First-principles data

[DFT (r2SCAN)] zirconium copper telluride (Zr₆CuTe₂) [#157], Te-site S, 1 in 12: substitution energy = -0.59 eV
[DFT (PBEsol)] Au4In3Sb3 [P3m1]: lattice constant a = 4.556 Å, lattice constant c = 13.15 Å, density = 10.52 g/cm³, mean distance to the nearest neighbour = 2.814 Å, shortest distance between two atoms = 2.765 Å